Calculations on Zr3O [P6322] (+1.5% biaxial strain in the (11-20) plane) with PET-MAD-S 1.6 (machine-learned potential) yield a strain energy of 5.198 meV/atom and a half-trace of the in-plane stress tensor (compression negative) of 3.111 GPa.

Calculations on TaTiNb5Pd [Immm, #71] (+1.2% uniaxial strain along [100]) with PET-MAD-S 1.6 (machine-learned potential) yield a strain energy of 0.743 meV/atom and a uniaxial stress σ (positive in tension) of 1.137 GPa.

With PET-OMat-S (machine-learned potential), we obtain for FeNi9Zn2 [P4/mmm, #123] (-2% biaxial strain in the (001) plane) a strain energy of 6.100 meV/atom and a half-trace of the in-plane stress tensor (compression negative) of -4.610 GPa.

With PET-OMat-S (machine-learned potential), we obtain for MnB4 [Immm] (+1.2% biaxial strain in the (100) plane) a strain energy of 4.214 meV/atom and a half-trace of the in-plane stress tensor (compression negative) of 7.431 GPa.

With Stillinger-Weber (force field), we obtain for Cd2Zn4S5Te [P3, #143] (-4.5% biaxial strain in the (0001) plane, other dimensions held) a strain energy of 58.60 meV/atom and a half-trace of the in-plane stress tensor (compression negative) of -9.821 GPa.

Calculations on Sn3Si2 [R3m, #160] (-0.8% uniaxial strain along [11-20]) with PBEsol yield a strain energy of 0.482 meV/atom and a uniaxial stress σ (positive in tension) of -0.607 GPa.

Calculations on Ba2GaNbO6 [P4/mmm, #123] (-0.8% uniaxial strain along [100]) with PBEsol yield a strain energy of 0.661 meV/atom and a uniaxial stress σ (positive in tension) of -2.118 GPa.

Calculations on NiGe [P2_13, #198] (+2% uniaxial strain along [111], other dimensions held) with r2SCAN yield a strain energy of 3.235 meV/atom and a uniaxial stress σ (positive in tension) of 3.942 GPa.

Calculations on ZrCr6Ge6 [P6/mmm, #191] (-1.5% uniaxial strain along [0001]) with PET-OMat-S (machine-learned potential) yield a strain energy of 3.159 meV/atom and a uniaxial stress σ (positive in tension) of -4.963 GPa.

Calculations on GeO2 [C2/m, #12] (+1% uniaxial strain along [001], other dimensions held) with rigid-ion Morse (force field) yield a strain energy of 0.595 meV/atom and a uniaxial stress σ (positive in tension) of 0.772 GPa.

With SevenNet-0 (machine-learned potential), we obtain for WCrNi6 [Pmm2, #25] (-2% uniaxial strain along [010]) a strain energy of 3.613 meV/atom and a uniaxial stress σ (positive in tension) of -5.060 GPa.

With mBEEF, we obtain for inverse perovskite Ti3InN (-2.4% biaxial strain in the (111) plane) a strain energy of 5.478 meV/atom and a half-trace of the in-plane stress tensor (compression negative) of -3.688 GPa.

With PET-MAD-S 1.6 (machine-learned potential), we obtain for Cd3Hg2ZnTe6 [Cm] (+3% biaxial strain in the (001) plane) a strain energy of 12.43 meV/atom and a half-trace of the in-plane stress tensor (compression negative) of 1.925 GPa.

With PET-OMAD-S (machine-learned potential), we obtain for BaNb5O8 [P4/m] (+1.5% biaxial strain in the (001) plane) a strain energy of 6.135 meV/atom and a half-trace of the in-plane stress tensor (compression negative) of 4.998 GPa.

Calculations on MnFeZn4 [Immm, #71] (+3.38% shear strain between [100] and [001]) with PET-OMat-S (machine-learned potential) yield a strain energy of 2.358 meV/atom and a τ of 1.614 GPa.

Calculations on TlPbI3 [Cmcm, #63] (+3.6% biaxial strain in the (001) plane, other dimensions held) with PET-MAD-S 1.6 (machine-learned potential) yield a strain energy of 11.47 meV/atom and a half-trace of the in-plane stress tensor (compression negative) of 1.097 GPa.

With PET-OMAD-S (machine-learned potential), we obtain for ZrNbGa [I4/mmm] (+3% uniaxial strain along [110]) a strain energy of 9.967 meV/atom and a uniaxial stress σ (positive in tension) of 5.596 GPa.

With r2SCAN+D3(BJ), we obtain for C4H20Cl6Ir2O6 [P-1, #2] (+0.8% biaxial strain in the (001) plane) a strain energy of 0.088 meV/atom and a half-trace of the in-plane stress tensor (compression negative) of 0.180 GPa.

Calculations on TiPdGe [P-62m, #189] (+2.4% uniaxial strain along [0001], other dimensions held) with SevenNet-l3i5 (machine-learned potential) yield a strain energy of 5.029 meV/atom and a uniaxial stress σ (positive in tension) of 4.135 GPa.

With PET-MAD-S 1.6 (machine-learned potential), we obtain for WNi5Al4 [P4/mmm, #123] (-3% biaxial strain in the (001) plane) a strain energy of 10.70 meV/atom and a half-trace of the in-plane stress tensor (compression negative) of -4.620 GPa.

With SevenNet-0 (machine-learned potential), we obtain for Li2MgBr4 [Cmmm] (+1.6% uniaxial strain along [010]) a strain energy of 0.348 meV/atom and a uniaxial stress σ (positive in tension) of 0.283 GPa.

Calculations on Cu4ZnCdSn2S8 [C2, #5] (+1% biaxial strain in the (001) plane) with PBEsol yield a strain energy of 1.427 meV/atom and a half-trace of the in-plane stress tensor (compression negative) of 1.221 GPa.

With r2SCAN, we obtain for RuIn3 [P42/mnm] (-0.75% biaxial strain in the (110) plane) a strain energy of 1.512 meV/atom and a half-trace of the in-plane stress tensor (compression negative) of -1.362 GPa.

With PBEsol, we obtain for rhombohedral Bi (-0.75% uniaxial strain along [11-20]) a strain energy of 0.327 meV/atom and a uniaxial stress σ (positive in tension) of -0.381 GPa.